Cd4Se3S (P-43m), -0.5% biaxial strain in the (001) plane
functional: PBE
density: 5.187 g/cm³
mean distance to the nearest neighbour: 2.622 Å
shortest distance from Se to its first shell of neighbours: 2.675 Å
longest distance from Se to its first shell of neighbours: 2.675 Å
strain normal to the (001) plane: 0.697 %

Ir2GaSn intermetallic (P-6m2)
functional: PBE
density: 13.00 g/cm³
mean distance to the nearest neighbour: 2.619 Å
lattice constant a: 3.856 Å
lattice constant c: 5.685 Å
mean distance from the Sn site to its 6 nearest neighbours: 2.688 Å

rock-salt ScN (Fm-3m)
functional: PBE
density: 4.280 g/cm³
mean distance to the nearest neighbour: 2.253 Å
lattice constant a: 4.506 Å
mean distance from the Sc site to its 6 nearest neighbours: 2.253 Å
experimental value: density = 4.21 g/cm³ (cubic, theoretical density), a = 4.505 Å (NaCl type)

magnesium mercury oxide (Mg5Hg2O7) (R-3m)
functional: PBEsol
density: 7.030 g/cm³
mean distance to the nearest neighbour: 2.157 Å
lattice constant a: 3.076 Å
lattice constant c: 54.88 Å
mean distance from the Hg site to its 6 nearest neighbours: 2.427 Å

CSSc2 (R3m)
functional: LDA
density: 2.967 g/cm³
lattice constant c: 19.41 Å

Bi5SbSe6 (P3m1)
functional: PBE+D3(BJ)
density: 7.891 g/cm³
mean distance to the nearest neighbour: 2.923 Å
lattice constant a: 4.191 Å
lattice constant c: 22.69 Å
mean distance from the Se site to its first shell of neighbours: 3.052 Å

nickel iron oxide (NiFeO3) (R32)
functional: PBE
density: 5.772 g/cm³
mean distance to the nearest neighbour: 1.923 Å
lattice constant a: 4.916 Å
mean distance from the Ni site to its 6 nearest neighbours: 2.011 Å

SnHfSi2O8 (Pmmm)
functional: PBEsol
density: 6.627 g/cm³
mean distance to the nearest neighbour: 1.844 Å
lattice constant a: 2.953 Å
lattice constant b: 6.305 Å
lattice constant c: 6.478 Å
mean distance from the Hf site to its 6 nearest neighbours: 2.050 Å

AlGaN4P2 (Pmm2)
functional: PBE+D3(BJ)
density: 4.039 g/cm³
mean distance to the nearest neighbour: 1.830 Å
lattice constant a: 3.347 Å
lattice constant b: 4.040 Å
lattice constant c: 6.527 Å
mean distance from the P site to its 3 nearest neighbours: 1.899 Å

copper nickel tin sulfide (Cu2NiSnS4) (I-42m)
functional: PBE
density: 4.631 g/cm³
mean distance to the nearest neighbour: 2.279 Å
lattice constant a: 5.381 Å
lattice constant c: 10.72 Å
mean distance from the Ni site to its 4 nearest neighbours: 2.225 Å

La2In2N3F3 (Pm)
functional: r2SCAN
density: 6.234 g/cm³
mean distance to the nearest neighbour: 2.220 Å
lattice constant a: 5.690 Å
lattice constant b: 3.735 Å
lattice constant c: 7.604 Å
β of the conventional cell: 91.63 °

As2MnNiS6 (C2)
functional: rev-vdW-DF2
density: 4.059 g/cm³
mean distance to the nearest neighbour: 2.308 Å
lattice constant a: 6.124 Å
lattice constant b: 10.52 Å
lattice constant c: 6.142 Å
β of the conventional cell: 109.5 °

NiFe intermetallic (R-3m)
functional: PBE
density: 8.344 g/cm³
mean distance to the nearest neighbour: 2.522 Å
lattice constant a: 2.522 Å
lattice constant c: 12.41 Å
shortest distance from Ni to another atom: 2.522 Å
experimental value: NiFe (tetrataenite, P4/mmm): density = 8.275 g/cm³ (calculated from cell)

Ag3Pt intermetallic (Pm-3m), (001) plane strained biaxially by +2.25%
functional: r2SCAN
density: 12.79 g/cm³
mean distance to the nearest neighbour: 2.852 Å
shortest distance from Ag to its first shell of neighbours: 2.852 Å
longest distance from Ag to its first shell of neighbours: 2.932 Å
strain normal to the (001) plane: -3.378 %

CCr4N3 (Pmmm)
functional: PBEsol
density: 6.534 g/cm³
mean distance to the nearest neighbour: 2.001 Å
lattice constant a: 2.870 Å
lattice constant b: 4.033 Å
lattice constant c: 5.752 Å
mean distance from the Cr site to its 6 nearest neighbours: 2.027 Å

FeSi (F-43m)
functional: PBEsol
density: 4.197 g/cm³
mean distance to the nearest neighbour: 2.209 Å
lattice constant a: 5.102 Å
shortest distance from Fe to another atom: 2.209 Å
experimental value: FeSi (P213): density = 6.162 g/cm³ (X-ray)